DFT results

DFT (r2SCAN) run on P on the Ru site at the Σ3 (112)[1-10] symmetric tilt grain boundary of CsCl-type RuAl, 1.15 at/nm² of solute (remark: not checked against measurements) finished: segregation energy at the most favorable site relative to the corresponding bulk RuAl site, negative if segregating = -0.93 eV